Simulation summary

According to r2SCAN ΔSCF on r2SCAN+rVV10 geometries, a surface Al atom (bonded to 3 O, and to F of the adsorbate; 0.3 Å above the adsorbate-free surface's top heavy atom) beside reacted CF3COOH (split into C2F3O2 (on Al) and H (on O)) on clean (0001)-oriented α-Al2O3 surface (θ = 0.73 nm⁻²) (remark: its lab check passed, but had no case like this; other products may be lower) has an Al 2p3/2 relative binding energy (substrate line set to zero) of 0.40 eV, an Al 2p3/2 BE shift from the substrate line (initial-state part only) of -0.10 eV and a final-state contribution to the Al 2p3/2 core-level shift relative to the substrate peak of 0.50 eV.